compound	space group	case	functional	remark	result
infinite-layer SrCuO2	P4/mmm	Re substituting for Sr, 1 in 8	GGA-PBEsol	-	density of electronic states g(E) within roughly 0.4 eV on either side of the Fermi level 0.213 states/eV per atom; degree of spin polarisation around EF -14.55 %
Ni2AuSe3	P-3m1	Pt substituting for Ni (6-fold site), 1 of 12 replaced	GGA-PBEsol	-	density of electronic states g(E) within roughly 0.4 eV on either side of the Fermi level 0.379 states/eV per atom
Nb5AlSn2	I4/mcm	-	HSE	-	density of electronic states g(E) within roughly 0.4 eV on either side of the Fermi level 0.489 states/eV per atom
MgScPt	P31m	-	DFT-LDA	-	density of electronic states g(E) within roughly 0.4 eV on either side of the Fermi level 0.787 states/eV per atom
TiTaCr	Imma	-	GGA-PBEsol	-	density of electronic states g(E) within roughly 0.4 eV on either side of the Fermi level 0.963 states/eV per atom
Au5Ag	P-6m2	-	HSE	doubtful	density of electronic states g(E) within roughly 0.4 eV on either side of the Fermi level 0.270 states/eV per atom
La8Rh5Co	I-4	Ag substituting for Rh (site 1 of 2), 1 of 10 replaced	r²SCAN+SOC	-	density of electronic states g(E) within roughly 0.4 eV on either side of the Fermi level 0.598 states/eV per atom
Ca2AgIn8	P4/mmm	neutral In self-interstitial, 44-atom supercell	rev-vdW-DF2	-	density of electronic states g(E) within roughly 0.4 eV on either side of the Fermi level 0.418 states/eV per atom
Sr2Pt4AlSi3	P-4m2	neutral Pt vacancy (site 3 of 3), 30-atom cell	HSE	-	density of electronic states g(E) within roughly 0.4 eV on either side of the Fermi level 0.356 states/eV per atom
Zr3InB	Pm-3m	-	HSE	-	density of electronic states g(E) within roughly 0.4 eV on either side of the Fermi level 0.422 states/eV per atom
HfWSi	Pnma	Ge substituting for Si, 1 of 8 replaced	r²SCAN	-	density of electronic states g(E) within roughly 0.4 eV on either side of the Fermi level 0.367 states/eV per atom
TiTaCr4	F-43m	Sc substituting for Ti, 1 of 4 replaced	r²SCAN	-	density of electronic states g(E) within roughly 0.4 eV on either side of the Fermi level 0.588 states/eV per atom
AuAg12Sn3	Amm2	neutral Ag vacancy (site 4 of 7), 32-atom cell	r²SCAN+SOC	-	density of electronic states g(E) within roughly 0.4 eV on either side of the Fermi level 0.287 states/eV per atom
CuIn5	I4/mcm	Pt substituting for Cu, 1 of 4 replaced	HSEsol	-	density of electronic states g(E) within roughly 0.4 eV on either side of the Fermi level 0.289 states/eV per atom
Pt2Ge	P31m	-	N12	-	density of electronic states g(E) within roughly 0.4 eV on either side of the Fermi level 0.248 states/eV per atom
HfMn5O6	P-6	-	r²SCAN+rVV10	not the ground state	density of electronic states g(E) within roughly 0.4 eV on either side of the Fermi level 0.268 states/eV per atom; degree of spin polarisation around EF -87.52 %; largest local spin magnetic moment μ_spin 4.383 μB; ΔE_mix vs. P-62m HfO and P-62m MnO -114.9 meV atom⁻¹
MnSnSb2O8	Cmmm	neutral Sb-site vacancy, 24-atom supercell	HSE	not the ground state	density of electronic states g(E) within roughly 0.4 eV on either side of the Fermi level 0.091 states/eV per atom; degree of spin polarisation around EF 90.56 %; cell spin magnetic moment 5 μB; largest local spin magnetic moment μ_spin 2.816 μB
CrPdAgAu	Pmmm	-	HSE	-	density of electronic states g(E) within roughly 0.4 eV on either side of the Fermi level 0.298 states/eV per atom; degree of spin polarisation around EF 43.93 %; Voigt–Reuss–Hill shear modulus 42.34 GPa; Hill-averaged Young's modulus 113.5 GPa; largest local spin magnetic moment μ_spin 4.096 μB; ΔE_mix vs. P4/mmm CrPdAu2 and P4/mmm CrPdAg2 -16.05 meV atom⁻¹
Ru6Pt	C2/m	neutral interstitial C, 35-atom supercell	HSE	-	density of electronic states g(E) within roughly 0.4 eV on either side of the Fermi level 0.736 states/eV per atom
L12 PtCu3	-	Cd substituting for Cu, 1 of 24 replaced	HISS	-	density of electronic states g(E) within roughly 0.4 eV on either side of the Fermi level 0.193 states/eV per atom
TiNi12	I4/mmm	-	N12	-	density of electronic states g(E) within roughly 0.4 eV on either side of the Fermi level 1.669 states/eV per atom; degree of spin polarisation around EF -31.32 %; largest local spin magnetic moment μ_spin 0.396 μB
MgYCu	P-62m	Lu substituting for Y, 16.7% Lu	HSE	-	density of electronic states g(E) within roughly 0.4 eV on either side of the Fermi level 0.663 states/eV per atom
HfZrCN	P4mm	neutral C-site vacancy (next to 5 Hf and 1 Zr), 48-atom supercell	HSE	-	density of electronic states g(E) within roughly 0.4 eV on either side of the Fermi level 0.211 states/eV per atom
Ti3InS6	P-3m1	As substituting for S (site 1 of 3), 1 of 18 replaced	rVV10	-	density of electronic states g(E) within roughly 0.4 eV on either side of the Fermi level 0.390 states/eV per atom
Cu3NiTeSe3	R3m	-	DFT-LDA	-	density of electronic states g(E) within roughly 0.4 eV on either side of the Fermi level 0.778 states/eV per atom
Mo3ReS7Te	Pm	neutral S-site vacancy (site 2 of 7), 24-atom supercell	HSE	doubtful: the cells may be in different spin or electronic states, so their differences needn't come from the stated change	density of electronic states g(E) within roughly 0.4 eV on either side of the Fermi level 0.206 states/eV per atom; degree of spin polarisation around EF 17.45 %; cell spin magnetic moment 1.106 μB; largest local spin magnetic moment μ_spin 0.371 μB
Pd2AgSn	P4/mmm	-	GGA-PBEsol	-	density of electronic states g(E) within roughly 0.4 eV on either side of the Fermi level 0.460 states/eV per atom
Hf3Fe2Ni	P4/mmm	Pd substituting for Ni, 1 of 4 replaced	HSE	-	density of electronic states g(E) within roughly 0.4 eV on either side of the Fermi level 0.431 states/eV per atom
NbAu2	P6/mmm	Sn substituting for Au, 1 of 18 replaced	r²SCAN	-	density of electronic states g(E) within roughly 0.4 eV on either side of the Fermi level 0.560 states/eV per atom
SnPt3Se8	P-3m1	Nb substituting for Pt (site 1 of 2), 1 in 9	r²SCAN+D3(BJ)	-	density of electronic states g(E) within roughly 0.4 eV on either side of the Fermi level 0.173 states/eV per atom
W3VS7Te	P3m1	neutral W-site vacancy (site 3 of 3), 36-atom supercell	rVV10	-	density of electronic states g(E) within roughly 0.4 eV on either side of the Fermi level 0.251 states/eV per atom; degree of spin polarisation around EF -17.97 %; cell spin magnetic moment 2.513 μB; largest local spin magnetic moment μ_spin 0.664 μB
V5RuGe2	P-4m2	Fe substituting for Ru, 1 of 4 replaced	GGA-PBEsol	-	density of electronic states g(E) within roughly 0.4 eV on either side of the Fermi level 0.637 states/eV per atom